LiTiCu4 (F-43m) by PET-OMAD-S (machine-learned potential) => modulus of rigidity (Hill average) 56.36 GPa, Hill-averaged Young's modulus 146.1 GPa, c11 174.1 GPa, c12 92.05 GPa, c44 69.72 GPa, Voigt-Reuss-Hill Poisson ratio ν_VRH 0.296